Calculated properties

compound  space group  system  method  result
ZrTi3Mo6Cr2  R3m, #160  fixed Hf3ZrMo6Cr2 cell  DFT (PBEsol)  density of states N(E) averaged over approximately EF ± 0.4 eV 0.750 states/eV per atom
Y2SbSe  C2/m  -  DFT (PBEsol)  density of states N(E) averaged over approximately EF ± 0.4 eV 0.374 states/eV per atom; highest Gamma-point phonon wavenumber of the calculated cell 212.4 cm⁻¹
Co4HfNbSi4  Cmmm  -  DFT (LDA)  density of states N(E) averaged over approximately EF ± 0.4 eV 0.579 states/eV per atom
MnCo3B2  Fmm2  -  rev-vdW-DF2  density of states N(E) averaged over approximately EF ± 0.4 eV 0.879 states/eV per atom; degree of spin polarisation around EF -21.97 %; maximum site-projected spin moment 2.396 Bohr magnetons
Ta2NbRu6Pt3  C2/m, #12  under 2 GPa pressure  hybrid DFT (HSE06)  density of states N(E) averaged over approximately EF ± 0.4 eV 0.469 states/eV per atom
IrO3  R-3c, #167  -  hybrid DFT (HSE06)  density of states N(E) averaged over approximately EF ± 0.4 eV 0.331 states/eV per atom
CdFeSn  P4/nmm, #129  -  TASK  density of states N(E) averaged over approximately EF ± 0.4 eV 0.500 states/eV per atom; maximum site-projected spin moment 3.117 Bohr magnetons
PtSiGe  Pmn21  -  WC  density of states N(E) averaged over approximately EF ± 0.4 eV 0.368 states/eV per atom